Q: What does HSE06 on r2SCAN geometries give for an O atom (bonded to 2 In and 1 Ga; 1.57 Å from the defect) at interstitial H (charge -1; as a hydroxyl; nearest metals Ga at 2.3 Å, In at 2.4 Å, Ga at 2.4 Å, Ga at 2.6 Å and In at 3.0 Å) in InGaZnO4 in the amorphous phase (remark: such values missed their lab check; a learned potential made the glass; metals trap two of the electrons, and in HSE06 such forms are almost never as stable as charge +1; includes a lasting rearrangement of the glass)?
A: The quadrupole coupling C_Q of ¹⁷O is 4.77 MHz.